Computed values

| formula | symmetry | method | result |
|---|---|---|---|
| beta-thulium disilicate | - | r2SCAN | mean on site force constant (Tm) 270 N/m; mean on site force constant (Si) 725 N/m; mean on site force constant (O) 310 N/m |
| TlSe-type KInS2 | - | r2SCAN | mean on site force constant (K) 29 N/m; mean on site force constant (In) 162 N/m; mean on site force constant (S) 105 N/m |
| DyBi2O4Cl | P4/mmm | r2SCAN | mean on site force constant (Dy) 194 N/m; mean on site force constant (Bi) 223 N/m; mean on site force constant (O) 162 N/m; mean on site force constant (Cl) 31 N/m |
| CaAg2P4O12 | P4/nbm | r2SCAN | mean on site force constant (Ag) 61 N/m; mean on site force constant (Ca) 89 N/m; mean on site force constant (P) 998 N/m; mean on site force constant (O) 373 N/m |
| LiN3 | C2/m | r2SCAN | mean on site force constant (Li) 36 N/m; mean on site force constant (N) 711 N/m |
| Tl2Te3O7 | P-1 | r2SCAN | mean on site force constant (Tl) 48 N/m; mean on site force constant (Te) 429 N/m; mean on site force constant (O) 186 N/m |
| Zn2SnSiN4 | Pmn21 | r2SCAN | mean on site force constant (Zn) 163 N/m; mean on site force constant (Sn) 365 N/m; mean on site force constant (Si) 515 N/m; mean on site force constant (N) 309 N/m |
| AgGaSnSe4 | I-4 | r²SCAN+rVV10 | mean on site force constant (Ag) 52 N/m; mean on site force constant (Ga) 151 N/m; mean on site force constant (Sn) 192 N/m; mean on site force constant (Se) 122 N/m |
| Ta2O5 | C2/m | r2SCAN | mean on site force constant (Ta) 528 N/m; mean on site force constant (O) 243 N/m |
| Sb2TeSe2 | R3m | r²SCAN+rVV10 | mean on site force constant (Sb) 77 N/m; mean on site force constant (Te) 82 N/m; mean on site force constant (Se) 63 N/m |
| Fe4O5 | Cmcm | r²SCAN+U | mean on site force constant (Fe) 182 N/m; mean on site force constant (O) 169 N/m |
| DyCuCd | P-62m | r2SCAN | mean on site force constant (Dy) 78 N/m; mean on site force constant (Cu) 68 N/m; mean on site force constant (Cd) 78 N/m |
| InAlTeO6 | P-31c | r2SCAN | mean on site force constant (In) 218 N/m; mean on site force constant (Al) 328 N/m; mean on site force constant (Te) 802 N/m; mean on site force constant (O) 265 N/m |
| BaPd5 | P6/mmm | r2SCAN | mean on site force constant (Ba) 67 N/m; mean on site force constant (Pd) 116 N/m |
| KBa3NbO6 | R-3c | r2SCAN | mean on site force constant (K) 83 N/m; mean on site force constant (Ba) 99 N/m; mean on site force constant (Nb) 407 N/m; mean on site force constant (O) 130 N/m |
| Sr2ZnP2 | Cmc21 | r²SCAN+rVV10 | mean on site force constant (Sr) 89 N/m; mean on site force constant (Zn) 73 N/m; mean on site force constant (P) 105 N/m |